Calculated properties

r2SCAN run on orthorhombic NiSi (Pnma, no. 62), structure type MnP, lattice parameters b < a < c, [110] tensile test under uniaxial stress conditions finished: interatomic distance of the most elongated Ni-Si neighbor pair at 0% strain in tension = 2.389 Å, interatomic distance of the most elongated Ni-Si neighbor pair at 1% strain in tension = 2.411 Å, interatomic distance of the most elongated Ni-Si neighbor pair at 2.5% strain in tension = 2.445 Å, interatomic distance of the most elongated Ni-Si neighbor pair at 5% strain in tension = 2.501 Å, interatomic distance of the most elongated Ni-Si neighbor pair at 7.5% strain in tension = 2.563 Å, interatomic distance of the most elongated Ni-Si neighbor pair at 10% strain in tension = 2.647 Å